First-principles data

formula	case	method	remark	formation energy in charge state 0 [eV]
interstitial O2 molecule in InGaZnO4 (amorphous, low density, 4.75 g/cm³)	EF = E_CBM, with respect to O2(g), site bordering a void, geometry at charge 0: spin-triplet O2, both O atoms without metal bonds	r²SCAN	a learned potential made the glass; not checked against measurements, and a related check on crystals missed; without dispersion; one site in one model	-0.17